First-principles data

Task: estimate the PBEsol on r2SCAN+rVV10 geometries result for a t-ZrO$_2$ (101) slab in vacuum (P42/nmc, 6 cation layers) (Ga one cation layer below the outermost, 2 Ga-for-Zr substitution and 1 missing O per 45 Å² cell, nothing adsorbed, axes of the 3.6 × 3.6 × 5.2 Å cell) (remark: not checked against measurements).
Answer: doping energy per Ga atom, β-Ga$_2$O$_3$ source and m-ZrO$_2$ sink 0.503 eV per Ga and Δ(E$_{vac}$,near − E$_{vac}$,far) on doping (faces near to and far from the dopants) -0.20 eV

Q: What does r2SCAN+rVV10 give for an unsupported 6-cation-layer slab model of the rutile (P42/mnm) TiO$_2$ (110) surface (2×1 cell, bare, 2 Ga_Ti + 1 V_O per 38 Å² cell, dopants in the second cation layer) (remark: not checked against measurements)?
A: The solution energy (taking up β-Ga2O3 and giving off rutile TiO2) is 0.974 eV per Ga and the Δ(E$_{vac}$,near − E$_{vac}$,far) on doping (faces near to and far from the dopants) is 0.41 eV.